Compound  System  Method  Remark  d_Si–O (newly formed bond, final state) [Å]  d_H–O (newly formed bond, final state) [Å]
amorphous SiO2 with 4.1 × 10¹⁴ OH groups/cm²  reaction O-H* + SiMe2Cl2 → O-SiMe2Cl* + HCl (first ligand exchange), 1.45 nm² cell  r2SCAN+rVV10  one patch of a glass that a learned potential made  1.67  0.97